Calculated properties

In2AlAsP3H3 (space group Cmc2_1) by HSEsol → electronic part of the relative permittivity (ε_el) 6.98, min. optical phonon freq. (Γ point) 53 cm^-1, wavenumber of the highest vibrational mode at the Brillouin zone center with TO–LO splitting 2396 cm^-1
Y2O2(O2) (space group C2/m) by r2SCAN+rVV10 → shear modulus 45 GPa, Young's modulus E 123 GPa
NdSe2 (neodymium diselenide) (space group P2_1/c) by r2SCAN, of the electrons alone, at long wavelengths → birefringence magnitude 1.168, index of refraction 3.566
Li2BaY4Te6 (space group P3m1) by DFT (r2SCAN) → mass per unit volume 5.46 g/cm3, decomposition energy (negative if stable) 41 meV atom⁻¹, cohesive energy 4.23 eV per atom, total density of states (TDOS) at E_F 0.30 per eV per atom
LiMgCoNiGe2 (space group Pmm2) by DFT (r2SCAN) → shear modulus 33 GPa, Young's modulus E 85 GPa
Sr2Mg2Ta3Fe2Ni2Sb3As2S2 (space group I-4m2) by DFT (r2SCAN) → volume 19.9 Å^3/atom
RhTa5O14 (space group P2/c) by r2SCAN+rVV10 → magnetic moment per atom 0.00 μ_B/atom
Bi2Ge4Te5Se2 (space group Cm) by r2SCAN+D4 → mass per unit volume 6.57 g/cm3, decomposition energy (negative if stable) 43 meV atom⁻¹
ZnGa2SiN4 (space group Pmn21) by DFT (r2SCAN) → magnetic moment per atom 0.00 μ_B/atom
CsScHf7O16 (space group P1), (001) surface by DFT (r2SCAN) → surface energy γ 0.88 J m-2
C40 tantalum digermanide, wavelength: 633, thickness: 10 by r2SCAN, for the best-conducting or the mean polarisation (remark: above a zero of ε1 at 0.74 eV that is too damped to count) → E_pl of the lowest plasmon mode (best-conducting or average polarization) 19.71 eV
SrCaIn4As4 (space group P-3m1), (10-11) surface by DFT (r2SCAN) (remark: may be polar) → surface energy γ 0.75 J m-2
Al2HfO5 (space group Cmcm), temperature: 300, carriers: holes, doping: 19 by AMSET in r2SCAN with spin-orbit coupling → AMSET-calculated hole mobility μ_h at room temperature 12 cm2/V·s, AMSET thermopower at room temperature for 10¹⁹ cm⁻³ hole doping 304 μV K⁻¹, maximum p-type power factor at room temperature from AMSET 7.2 μW/(cm K²)
CsAlS2 (space group C2/c) by DFT (r2SCAN) → mass per unit volume 3.28 g/cm3, decomposition energy (negative if stable) 15 meV atom⁻¹, cohesive energy 4.09 eV per atom
HfZrCl8 (space group Cc) by r2SCAN+rVV10 → magnetic moment per atom 0.00 μ_B/atom
TiSnO4 (space group Pc), (510) surface by DFT (r2SCAN) → surface energy γ 1.31 J m-2
Zn2AsN3 (space group Cmc21) by r2SCAN+rVV10 → decomposition energy (negative if stable) -41 meV atom⁻¹
GaSiTe (space group R-3m) by optB86b-vdW → magnetic moment per atom 0.00 μ_B/atom
ScHf2B2N2 (space group P6_3/mmc) by optB86b-vdW → mass per unit volume 9.96 g/cm3, decomposition energy (negative if stable) 38 meV atom⁻¹, total density of states (TDOS) at E_F 0.23 per eV per atom
Ge3SiS8 (space group I-4) by HSE06 with spin-orbit coupling where it matters, at 300 K → valence-band DOS effective mass m_d* from HSE06 4.10 m0
NiZn2 (space group Cmcm) by DFT (r2SCAN) → enthalpy of formation -0.19 eV per atom
Nd3ON2 (space group P-3m1) by DFT (r2SCAN) → photon-energy span of the optically clear window above the lowest-lying plasmon mode 0.67 eV, hyperbolic bandwidth 0.05 eV, C* 49, CIELAB L* 36, CIE a* 47, b* color value (+ yellow, − blue) -14
Ca3GeTe4 (space group R3m) by hybrid DFT (HSE06) → calculated E_g^dir 1.49 eV
Ca2FeOsO6 (space group P21/c), gap: own, wavelength: 589, thickness: 50 by DFT (r2SCAN) → calculated absorption onset relative to the band gap 0.04 eV, calculated Kane energy at the minimum direct band gap 0.23 eV, real part of the complex refractive index at 589 nm 3.01, optical birefringence at 589 nm 0.056
Li2CuSb (space group F-43m) by r2SCAN+rVV10 → bulk modulus B_0 59 GPa
Pt2HfAl (space group P63/mmc), spin-orbit: if heavy by Ziman's formula (on r2SCAN's electron-phonon coupling, with PBEsol's spin-orbit correction) → r2SCAN phonon-limited temperature coefficient of resistivity α at room temperature with any correction for spin-orbit coupling 0.364 % per K
RbK2Bi2InS6 (space group P-3m1) by r2SCAN+rVV10 → magnetic moment per atom 0.00 μ_B/atom
Hf2Sn4Ta2O13 (space group C222_1), (111) surface by DFT (r2SCAN) → surface energy γ 0.80 J m-2
Cu2SiO3 (space group Cmc21) by DFT (r2SCAN) → κ_L along a at room temperature (BTE, r2SCAN) 4.74 W/(m·K), phonon thermal conductivity along b at room temperature from r²SCAN Boltzmann transport calculations 2.83 W/(m·K), r2SCAN BTE lattice thermal conductivity along c at room temperature 3.59 W/(m·K), phonon mean free path at 50% cumulative lattice thermal conductivity at room temperature (BTE, r2SCAN) 5.8 nm, mean κ_lat at room temperature with no phonon–isotope scattering (r2SCAN phonon BTE) 3.74 W/(m·K), 4-phonon to total scattering rate ratio for heat-carrying modes (phonon BTE, r2SCAN, 300 K) 20.0 %
GaRhO3 (space group P6_3/mmc), temperature: 300 by hybrid DFT (HSE06) → BTE-predicted c-direction phonon thermal conductivity κ_ph at room temperature in HSE06 31.88 W/(m·K)
Be5Al3B4 (space group P-43m), spin-orbit: if heavy by r2SCAN with the coupling to phonons → Sommerfeld coefficient γ (r2SCAN, SOC-corrected where applicable) 4.43 mJ/(mol K²)
NdTiTaO6 (space group P312) by r2SCANh → enthalpy of formation -3.45 eV per atom